According to a mean-field microkinetic model on rev-vdW-DF2 (worse than guessing on published processes), thermal Rh ALD on Rh(111) with [Rh(hfac)(CO)$_2$] as precursor and Al(CH$_3$)$_3$ as co-reactant (doses: 10 Pa for 2 s then 100 Pa for 10 s, with 5 s purges, hfac: hexafluoroacetylacetonate) (remark: this model missed its lab check; the model has no sink for the precursor's carbon, so any that stays limits growth; saturation is unsure, as dense layers rebuild the surface; no growth of Rh, with solid C favoured; that may be false, as this functional puts deposition too far uphill) has a net GPC (Rh, 200 °C) of 0.00 atoms/nm².